Calculated properties

- alpha-Al2O3 (R-3c), Y on Al's site next to Zr on Al's site, charge -1, spin 1, about C1 symmetry, nucleus: Al with 6 O at 1.73 to 2.05 Å, 3.64 Å from the atom with the most spin: DD-PBE0 on HSE06 geometries aluminum-27 nuclear quadrupole coupling eQV_zz/h -11.2 MHz, integrated spin magnetization in the atom's Voronoi volume 0.004 electrons
- wurtzite AlN (P63mc), S on N's site next to Si on Al's site, charge +1, spin 1/2, about Cs symmetry, nucleus: Al with 4 N at 1.88 to 1.91 Å, 3.17 Å from the atom with the most spin, mean of 2 alike: DD-PBE0 on HSE06 geometries aluminum-27 nuclear quadrupole coupling eQV_zz/h 2.34 MHz, integrated spin magnetization in the atom's Voronoi volume 0.011 electrons